According to HSE06-D3(BJ)//r²SCAN+rVV10, the etch step (*O)SiF3 + HF(g) + NH3(g) → *OH + NH3(g) + SiF4(g) (HF breaking the last Si-O back bond, with NH3 as the proton's relay; once the site has reacted with 2 HF) on amorphous SiO2 slab with an areal density of 4.1 OH per nm² (Si site with initial d(Si–F) = 1.57, 1.57, 1.57 Å and d(Si–O) = 1.59 Å, 1.45 nm² supercell) (remark: not checked against measurements; one patch of a glass that a learned potential made; one site of one small amorphous model; the surface is metastable, as it has a lower form) has an energy change on desorption of both gaseous products of 0.90 eV.